Calculated properties

According to r2SCAN+rVV10 with HSE06 band edges, a MoO3 (100)/PbTe (110) stack has a VBM of MoO3 relative to PbTe of -3.21 eV and a CBM of MoO3 relative to PbTe of -0.388 eV. At the r2SCAN+rVV10 level, Fddd Ag2SO4(111) on P63mc AlN(10-10) shows a W_sep of 1.84 J m⁻², a shortest interatomic distance across the interface of 1.88 Å and an interface dipole (ID) of -1.02 eV. According to r2SCAN+rVV10 with HSE06 band edges, a CuBS2 (110)/PtS (101) stack has a VBM of CuBS2 relative to PtS of -0.391 eV and a CBM of CuBS2 relative to PtS of 0.779 eV. At the r2SCAN+rVV10 with HSE06 band edges level, GaS/PbFI bilayer shows a CBM of GaS relative to PbFI of 0.634 eV. At the r2SCAN+rVV10 with HSE06 band edges level, P63/mmc Pt2B(0001) on Cmc21 Si2N2O(010) (remark: this method failed a lab check: a barrier's change between two metals on one substrate) shows an electron injection barrier of 4.58 eV and a hole injection barrier of 2.07 eV. According to r2SCAN+rVV10 with HSE06 band edges, I-4 Ni3P(100) on P4/nmm BiOCl(001) (remark: this method failed a lab check: a barrier's change between two metals on one substrate) has an electron injection barrier of -0.314 eV and a hole injection barrier of 3.68 eV. At the r2SCAN+rVV10 with HSE06 band edges level, a HfC (100) contact to Te2SO7 (010) (remark: this method failed a lab check: a barrier's change between two metals on one substrate) shows an electron injection barrier of 1.50 eV and a hole injection barrier of 3.32 eV. According to r2SCAN+rVV10 with HSE06 band edges, a triclinic HfZrO4 (101) [baddeleyite (-101)]/BeSiN2 (010) stack has a VBM of HfZrO4 relative to BeSiN2 of -1.37 eV and a CBM of HfZrO4 relative to BeSiN2 of -2.51 eV. According to r2SCAN+rVV10 with HSE06 band edges, a SrS (100)/LiAlGe (110) stack, coincidence cell 2 has a VBM of SrS relative to LiAlGe of -2.59 eV and a CBM of SrS relative to LiAlGe of 0.505 eV. According to r2SCAN+rVV10 with HSE06 band edges, a PrCd (100) contact to WO3 (001) (remark: this method failed a lab check: a barrier's change between two metals on one substrate; 4f levels left out) has an electron injection barrier of -0.990 eV and a hole injection barrier of 2.65 eV. According to HSE06+SOC, In0.625Ga0.375As/Al0.5625Ga0.4375As on In0.375Al0.625As(001) has a CBM of Al0.5625Ga0.4375As relative to In0.625Ga0.375As of 0.831 eV, a VBM of In0.625Ga0.375As relative to Al0.5625Ga0.4375As of 0.275 eV, a calculated band gap of In0.625Ga0.375As of 0.557 eV and a calculated band gap of Al0.5625Ga0.4375As of 1.66 eV. According to r2SCAN+rVV10 with HSE06 band edges, a Si2CN4 (100)/SrTe (100) stack has a VBM of Si2CN4 relative to SrTe of -2.73 eV and a CBM of Si2CN4 relative to SrTe of 0.842 eV.